Calculated properties

| Compound | Symmetry | System | Method | Remark | Result |
|---|---|---|---|---|---|
| substrate-free ZrO2 film 8 cation layers thick, cut parallel to the (-101) plane of the monoclinic P21/c crystal | - | peroxide-type oxygen adsorption on both sides, 3 O per side per 35 Å² cell | one-shot HSE06 on r2SCAN+rVV10 orbitals and geometries | not checked against measurements; the k-mesh can miss a band edge | ionisation energy I (mean of top and bottom faces) 8.23 eV; electron affinity referenced to the mean vacuum level of the two surfaces 3.70 eV; calculated energy band gap (counting any surface states) 4.5 eV |
| the gas-phase dissociative electron attachment e⁻ + nBuNH2 → CH3CH2CH2CH2NH⁻ + H | - | parent molecule: butylamine | B2GP-PLYP-D3(BJ)//ωB97X-D3(BJ) | not checked against measurements | thermodynamic energy threshold E_thr at 0 K 3.54 eV |
| N2O on β-Si3N4(0001) with 6.0 F and 6.0 NH per nm² | - | 0.67 intact molecules per nm² | r2SCAN+rVV10 | - | q_ads (Bader, net) 0.00 e; shift in the local vacuum level above the surface upon adsorption -0.01 eV |
| AlN | F-43m | Fe on Al's site at the intrinsic stacking fault on (111), charge 0 | PBEsol on r2SCAN geometries | not checked against measurements | E_seg at the site nearest the fault plane, negative for binding 0.123 eV; segregation energy at the lowest-energy site near the fault (negative = bound) -0.002 eV |
| gaseous AlMe(Me-amd) | - | name: (N,N'-dimethylacetamidinato)(methyl)aluminium | ωB97X-D3(BJ) | - | q_Hirshfeld(Al) 0.27 e; q_Hirshfeld(CH₃) -0.21 e; Hirshfeld charge on the N,N'-dimethylacetamidinato ligand -0.06 e; Hirshfeld spin on Al 0.79; Hirshfeld spin on the Me ligand 0.09; Hirshfeld spin population on the N,N'-dimethylacetamidinato ligand 0.12 |
| cubic diamond (carbon) | - | defect pair of substitutional boron and substitutional beryllium, 0 charge state, symmetry close to C3v | r2SCAN meta-GGA | - | average B–C bond length over 3 bonds to the defect B 1.528 Å; average Be–C bond length over 2 bonds to the defect Be 1.594 Å; total spin magnetic moment 1 Bohr magnetons |
| wurtzite cadmium(II) sulfide | P6_3mc | chromium interstitial defect | DD-RSH-CAM | - | nearest-neighbour Cr–S distance, charge state +2 2.56 Å; nearest-neighbour Cr–S distance, charge state +1 2.57 Å |
| HfZrO4 (hafnium zirconate) | Pc | defect pair of a carbon-on-oxygen substitution and a strontium-on-hafnium substitution, polar orthorhombic phase, Hf and Zr in alternate (001) planes, charge +4, at a 3-fold site of O, C1 symmetry, local vibrational mode: the highest of 5, mainly a stretch of O-C | r2SCAN meta-GGA | the structure changed as it relaxed | kinetic energy distribution (KED) fraction for the C atom in the defect 0.73; fraction of the mode's kinetic energy on one O atom 1.27 Å from the defect C atom 0.20; fraction of the mode's kinetic energy on one O atom 1.28 Å from the defect C atom 0.04; fraction of the mode's kinetic energy on one O atom 1.29 Å from the defect C atom 0.03 |
| Cl-covered Si(100)-p(2×1) with all dimers doubly occupied (one Cl per dimer Si) | - | O atom (in C3H6O2; bonded to H and C) of reacted EtCOOH (inserted into a surface Si-Si bond), at a coverage of 0.85/nm² | r2SCAN on r2SCAN+rVV10 geometries | other products may be lower | O Bader charge (ground state) -1.22 e; final-state partial charge on O from Bader analysis, including the charge of the core hole -0.79 e; adsorbate's uptake of Bader electrons in response to core ionisation (overstates the charge transfer) 0.25 |
| ligand dissociation step on Ir(111) (BHOC(CF3)(CHC(CF3)(O))* → hfac* + BH*) | - | hfac: hexafluoroacetylacetonate | optB88-vdW//rev-vdW-DF2 | not checked against measurements | reaction energy for separately adsorbed reactants and products 0.23 eV |
| dissociative ionization of gaseous B(AsH3) by electron impact yielding B⁺ + AsH3 + 2 e⁻ | - | - | ωB97M-V//ωB97X-D3(BJ) | not checked against measurements | thermodynamic energy threshold E_thr at 0 K 8.43 eV |
| TiN (titanium mononitride) | Fm-3m | unsupported nanowire of diameter 0.48 nm with its axis along [100], made, Ti4N4 per period, 8 atoms in total | r2SCAN meta-GGA | not checked against measurements | energy ΔE above the bulk crystalline phase (T = 0 K) 1.071 eV/atom; effective surface energy γ_eff at 0 K (excess energy per nominal area) 2.16 J/m² |
| InAl7N8 | Cm | bismuth-on-indium substitution, chemically ordered alloy | HSE06 hybrid DFT | spin-orbit coupling matters here, and is left out; the host's gap may be too narrow | transition level ε(2+/+) measured from the VBM 2.00 eV; transition level ε(2+/+) measured down from the CBM 2.55 eV; transition level ε(+/0) measured from the VBM 2.69 eV; transition level ε(+/0) measured down from the CBM 1.86 eV |
| gas-phase reaction CH3CH2SH + Si(O)(OSiH3)3 → CH2CH2SH + Si(OH)(OSiH3)3 | - | second reactant: a molecular model of a non-bridging oxygen, which is an Si-O radical; surface modeled: silica | transition-state theory with Eckart tunneling on r2SCAN-D4//ωB97X-D3(BJ) | not checked against measurements; overstated, as the saddle lies below the reactants | log10 of the high-pressure-limit rate constant (cm³ molecule⁻¹ s⁻¹) at 100 °C -12.3; log10 of the high-pressure-limit rate constant (cm³ molecule⁻¹ s⁻¹) at 200 °C -13.3; log10 of the high-pressure-limit rate constant (cm³ molecule⁻¹ s⁻¹) at 300 °C -13.9; log10 of the high-pressure-limit rate constant (cm³ molecule⁻¹ s⁻¹) at 400 °C -14.2 |
| aqueous cleavage of the Ge-O bond of GeH2(GeH3)-OH (a cluster model of germanium) by H2O2 (keeping its O-O bond) | - | microsolvated by 3 extra waters, 1 mol/L etchant, associative route | LC-ωPBE-D3(BJ)/SMD//B3LYP-D4 | this method missed its lab check; the change with temperature is unreliable | lg(k/s⁻¹) per bond from Eyring theory at 80 °C and c(etchant) = 1 mol/L -3.2 |
| Na (elemental sodium) | Im-3m | relaxed using the r2SCAN functional | DFT (PBEsol) | - | ρ₀λ figure of merit in the constant-mean-free-path approximation 14.3 ×10⁻¹⁶ Ω m² |